Simulation summary

## Li$_3$BiTe$_3$ (space group R-3, rhombohedral)
a learned potential, Reuss's bound at 300 K, on a structure that the potential relaxed and DFT didn't results
Reuss bulk modulus at 300 K from a machine-learning interatomic potential: 25.4 GPa